DFT results

r2SCAN gives Ga on the In site in InZr4N2 [Cmcm, orthorhombic] (substitution level 1/4) a density of states within about 0.4 eV of the Fermi energy of 0.367 states/eV per atom.

HSE06 predicts that Se on the S site (next to 3 Re) in SnRe3S4Te4 [R3m, rhombohedral] (substitution level 1/16) has a density of states within about 0.4 eV of the Fermi energy of 0.325 states/eV per atom.

HSE06 gives Mo2NbTaP4 [P3m1, trigonal] a density of states within about 0.4 eV of the Fermi energy of 0.306 states/eV per atom.

r2SCAN predicts that Ta on the Nb site in AuVNb2 [P4/mmm, tetragonal] (12.5% Ta doping) has a density of states within about 0.4 eV of the Fermi energy of 0.902 states/eV per atom.